With LDA, we obtain for the (110) surface plane of Li2ZnGe (lithium zinc germanide) (space group F-43m) (d_slab = 8.6 Å) an electronic DOS in a window of about ±0.2 eV centered on the Fermi energy of 0.088 states/eV per atom.
Calculations on the (110) surface of BaSrCa8 (space group P4/m) (18.6 Å film) with LDA yield an electronic DOS in a window of about ±0.2 eV centered on the Fermi energy of 1.168 states/eV per atom.
Calculations on a sheet of Hf3TiSe8 (space group C2/m) (2 layers) with PBE+D3(BJ) (remark: doubtful) yield an electronic DOS in a window of about ±0.2 eV centered on the Fermi energy of 0.097 states/eV per atom.
Calculations on a (100) film of Pt2GeSi (about 7 Å thick (on the ordered crystal's own axes)) with LDA yield an electronic DOS in a window of about ±0.2 eV centered on the Fermi energy of 0.413 states/eV per atom.